Computed values

Ag2 Li1 O4 V1 (Pc, monoclinic) by r²SCAN+rVV10 => net moment 0.00 μB/atom
double perovskite La$_2$CoFeO$_6$ (P2$_1$/c, monoclinic) by r2SCAN meta-GGA => net moment 0.49 μB/atom
Ce2Mn8Al9 (R-3m) by r2SCAN meta-GGA => net moment 1.34 μB/atom
Be1 Co1 Fe1 V1 (P4$_2$/mmc, tetragonal) by r2SCAN meta-GGA (remark: the magnetic order is undecided) => net moment 0.00 μB/atom
NiMnSe2 (R-3m) by r2SCAN meta-GGA => net moment 0.75 μB/atom
B5 Co1 Ta2 (Cmcm, orthorhombic) by r2SCAN meta-GGA => net moment 0.00 μB/atom
Al1 Fe1 O3 (R3c, rhombohedral) by r2SCAN meta-GGA => net moment 0.00 μB/atom; vs expt.: Al1 Fe1 O3 (orthorhombic, Pna21): saturation moment per atom 0.08 μB (powder, approximate, spontaneous magnetization per Fe)
I3 Sn1 Tl1 (Cmcm, orthorhombic) by r²SCAN+rVV10 => net moment 0.00 μB/atom
RbAgCdTe2 (I-4m2) by HSEsol => net moment 0.00 μB/atom
Mo1 Si3 Ti4 (I4/mcm, tetragonal) by r2SCAN meta-GGA => net moment 0.00 μB/atom
Al4CO4 (Cmc21) by r2SCAN meta-GGA => net moment 0.00 μB/atom
Ag2 B1 K1 S3 (Pmmn, orthorhombic) by r²SCAN+rVV10 => net moment 0.00 μB/atom
Ce4 La3 Th4 (I4/mmm, tetragonal) by r2SCAN meta-GGA => net moment 0.00 μB/atom
δ-Mg(BH$_4$)$_2$ by r²SCAN+rVV10 => net moment 0.00 μB/atom
B2 Mo1 Ni2 Ti1 (P2$_1$/m, monoclinic) by r2SCAN meta-GGA => net moment 0.00 μB/atom
Li4Fe6O11 (C2/m) by r2SCAN meta-GGA => net moment 0.00 μB/atom
Li1 O3 Rb1 Te1 (R3, rhombohedral) by DFT (PBE) => net moment 0.00 μB/atom
Rh1 Sr2 (Fm$\bar{3}$m, cubic) by r2SCAN meta-GGA => net moment 0.00 μB/atom
F11 Fe2 K7 (Cmmm, orthorhombic) by r²SCAN+U => net moment 0.00 μB/atom
Li4 O3 Pd1 (Pmmm, orthorhombic) by r2SCAN meta-GGA => net moment 0.00 μB/atom
Eu2 Si3 Zn1 (P6/mmm, hexagonal) by r2SCAN meta-GGA => net moment 0.00 μB/atom
As1 Na1 Ni1 O4 (R$\bar{3}$, rhombohedral) by r²SCAN+U => net moment 0.00 μB/atom
Co1 Fe1 O2 (C2/m, monoclinic) by PBE+U => net moment 0.00 μB/atom
Cu1 Li3 O2 (P4$_2$/mcm, tetragonal) by r2SCAN meta-GGA => net moment 0.00 μB/atom